DFT results

## Mn₂Pd₈As [P4/mmm]
r²SCAN results
states at the Fermi level: 0.31 per eV per atom

## CaY₃Mg₆ [P2₁/m]
r²SCAN results
states at the Fermi level: 0.65 per eV per atom

## DyNpPo₄ [Imm2]
r2SCAN+rVV10 results
states at the Fermi level: 0.40 per eV per atom

## Rh₃PtGe₂ [Pmc2₁]
r²SCAN results
states at the Fermi level: 0.68 per eV per atom

## AgRu₂(P₂O₇)₂ [P1̄]
r²SCAN results
states at the Fermi level: 0.15 per eV per atom

## ScMnRhSi₂ [I4̄m2]
r²SCAN results
states at the Fermi level: 0.33 per eV per atom

## PtSbS [Pca2₁]
r²SCAN results
states at the Fermi level: 0.23 per eV per atom

## Sn2TaNbSe4 [P-6m2]
r²SCAN results
states at the Fermi level: 0.30 per eV per atom

## SnTa₃S₆ [P6₃/mcm]
r²SCAN results
states at the Fermi level: 0.25 per eV per atom

## Ni₂Rh₄Zn [C2/m]
r²SCAN results
states at the Fermi level: 0.97 per eV per atom

## NiMnS3 [R-3]
r²SCAN results
states at the Fermi level: 0.048 per eV per atom

## Y2Rh4IrB4 [Fmmm]
r²SCAN results
states at the Fermi level: 0.30 per eV per atom

## ScMgAgAl [F-43m]
r²SCAN results
states at the Fermi level: 0.35 per eV per atom

## Mn₉Au₃₁ [P4/m]
r²SCAN results
states at the Fermi level: 0.31 per eV per atom

## Pd₅AuAl [P4/mmm]
r²SCAN results
states at the Fermi level: 0.45 per eV per atom

## ZrTiSe₃ [C2/m]
r²SCAN results
states at the Fermi level: 0.43 per eV per atom

## ScAl2 [Cmmm]
r²SCAN results
states at the Fermi level: 0.46 per eV per atom

## ScAu₃Al₂ [P6₃/mmc]
r²SCAN results
states at the Fermi level: 0.27 per eV per atom

## LaIr₂Sn₂ [P4/nmm]
r²SCAN results
states at the Fermi level: 0.53 per eV per atom

## Ba₂AlSn₂ [Ibam]
r²SCAN results
states at the Fermi level: 0.51 per eV per atom

## EuCo₂Al₉ [P6/mmm]
r²SCAN results
states at the Fermi level: 0.16 per eV per atom

## Zr₂Au₃Al₂ [C2/m]
r²SCAN results
states at the Fermi level: 0.37 per eV per atom

## Sc₄Pt₃ [R3̄]
r²SCAN results
states at the Fermi level: 0.67 per eV per atom

## BaMo₆Te₈ [R3̄]
r2SCAN+rVV10 results
states at the Fermi level: 0.42 per eV per atom

## FeRh₄ZnGa₂ [P4/mmm]
r²SCAN results
states at the Fermi level: 0.15 per eV per atom

## Y₃Mg₃N [Fd3̄m]
r²SCAN results
states at the Fermi level: 0.49 per eV per atom

## ScMgPd₂Ga₂ [P3̄m1]
r²SCAN results
states at the Fermi level: 0.44 per eV per atom

## Sc5Zr4 [I4/mmm]
r²SCAN results
states at the Fermi level: 1.27 per eV per atom

## Ca₂Fe₂O₇ [Imma]
r2SCAN+U results
states at the Fermi level: 0.17 per eV per atom

## Ag3Zn3Ga [P-1]
r²SCAN results
states at the Fermi level: 0.21 per eV per atom

## Y11Pt4Al9 [Cmmm]
r²SCAN results
states at the Fermi level: 0.44 per eV per atom

## Mo₂RhPt₆ [C2/m]
r²SCAN results
states at the Fermi level: 0.75 per eV per atom